DFT results

* Cd5S3Se2 in Immm, +2.25% shear strain between [001] and [100]: DFT (r2SCAN) calculated minimum direct band gap 0.471 eV
* CdCoO$_{2}$ in P4/mmm, no. 123: DFT (PBEsol) (remark: without LO-TO splitting) highest Γ-point phonon frequency 454 cm^-1
* C$_{10}$H$_{6}$Cl$_{2}$N$_{2}$S$_{2}$ in P$\bar{1}$, no. 2, under 2 GPa pressure: DD-r²SCANH calculated minimum direct band gap 4.355 eV
* KIF in I4/mmm, no. 139: PET-MAD-S 1.6 (machine-learned potential) mean atomic volume 27.6 A^3/atom